1. fluorinated alpha-Al2O3(0001), 10.2 F/nm², reaction Al(HCOO)3* → Al vacancy + Al(HCOO)3(g) at a top Al atom (originally bonded to 3 F and 3 O), for a reconstructed variant of the surface, lateral cell area 1.37 nm²: ωB97M-V//r2SCAN+rVV10 (remark: not checked against measurements; the starting site has a lower form; the surface has many rebuilt forms, and lower ones may exist) energy change on desorption of the etch product 5.68 eV
2. α-AlF3(01-12) with one added AlF3 unit, reaction Al(HCOO)3* → Al(HCOO)3(g) at the added Al atom (originally bonded to 5 F), 1.92 nm² cell: HSE06-D3(BJ)//r2SCAN+rVV10 (remark: not checked against measurements; a state may be metastable) energy change on desorption of the etch product 3.79 eV
3. (100) HfF4, reaction HfBr2* + 2 F* → Hf vacancy + HfF2Br2(g) at a top Hf atom (originally bonded to 6 F), 1.52 nm² surface cell: RPBE//r2SCAN+rVV10 (remark: not checked against measurements; a state may be metastable) energy change on desorption of the etch product 0.09 eV
4. fluorinated monoclinic HfO2(-111) surface at a F coverage of 18.3 nm⁻², reaction Hf(acac)* + 3 F* → Hf vacancy + HfF3(acac)(g) at a top Hf atom (originally bonded to already come out onto the surface, 6.3 Å from its site, and has 6 F), for a reconstructed variant of the surface, lateral cell area 1.31 nm²: r2SCAN+rVV10 (remark: not checked against measurements; the surface has many rebuilt forms, and lower ones may exist; the surface is metastable, as it has a lower form) energy change on desorption of the etch product 3.62 eV
5. glassy HfF4, reaction Hf(TMEDA)* + 4 F* → Hf vacancy + HfF4(TMEDA)(g) (TMEDA = tetramethylethylenediamine) at a top Hf atom (originally bonded to 6 F), 1.39 nm² surface cell: RPBE//r2SCAN+rVV10 (remark: not checked against measurements; one site of one small amorphous model) energy change on desorption of the etch product -0.20 eV